Simulation summary

Q: What does rigid-ion Morse (force field) give for titanium orthosilicate (TiSiO4) [P2, #3] ((001)-plane biaxial strain: +3.6%, cell clamped out of plane)?
A: The E_strain is 6.082 meV/atom and the half-trace of the in-plane stress tensor (compression negative) is 2.542 GPa.

Q: What does GGA-PBE give for ZrTi2Zn2Sn2 [Fmmm, #69] (-2% biaxial strain parallel to (010))?
A: The E_strain is 12.40 meV/atom and the half-trace of the in-plane stress tensor (compression negative) is -5.303 GPa.

Task: estimate the GGA-PBE result for Sc2InGaN4 [I4/mmm] (+3% biaxial strain in the (001) plane).
Answer: E_strain 17.59 meV/atom and half-trace of the in-plane stress tensor (compression negative) 7.807 GPa

Q: What does rigid-ion Morse (force field) give for wurtzite MgO [P63mc] (+0.8% uniaxial strain along [0001])?
A: The E_strain is 0.092 meV/atom and the uniaxial stress σ (positive in tension) is 0.325 GPa.

Task: estimate the SevenNet-0 (machine-learned potential) result for SrHfZn2 [P4/mmm, #123] (uniaxial [001] strain of +2%).
Answer: E_strain 1.065 meV/atom and uniaxial stress σ (positive in tension) 0.746 GPa

Task: estimate the MEAM (force field) result for hcp iridium [P6_3/mmc, #194] (+1% biaxial strain parallel to (0001)).
Answer: E_strain 7.156 meV/atom and half-trace of the in-plane stress tensor (compression negative) 7.867 GPa

Task: estimate the HSEsol result for Mo2S3Se [P3m1] (+3% uniaxial strain along [1-100], other dimensions held) (remark: doubtful: it includes the strain energy of another functional's geometry).
Answer: E_strain 17.09 meV/atom

Task: estimate the PBE+D3(BJ) result for InGa3Se2S2 [P3m1, #156] (uniaxial [1-100] strain of +3%).
Answer: E_strain 5.326 meV/atom and uniaxial stress σ (positive in tension) 2.329 GPa

Task: estimate the Stillinger-Weber (force field) result for wurtzite CdS [P63mc] (-1.6% biaxial strain in the (0001) plane).
Answer: E_strain 5.644 meV/atom and half-trace of the in-plane stress tensor (compression negative) -2.330 GPa

Q: What does GGA-PBE give for TiSiC2 [P3m1] (+0.5% uniaxial strain along [0001])?
A: The E_strain is 0.136 meV/atom and the uniaxial stress σ (positive in tension) is 0.740 GPa.

Q: What does PET-OMAD-S+D3(BJ) (machine-learned potential) give for Sr3CaSe4 [Cmmm] (-2.4% biaxial strain in the (001) plane, other dimensions held)?
A: The E_strain is 12.49 meV/atom and the half-trace of the in-plane stress tensor (compression negative) is -3.226 GPa.

Q: What does LDA give for a freestanding sheet of GeSb2Se2Te2 (uniaxial strain of +2% in the sheet plane, transverse to the shortest primitive vector)?
A: The E_strain is 2.273 meV/atom and the uniaxial membrane stress (negative in compression) is 1.784 N/m.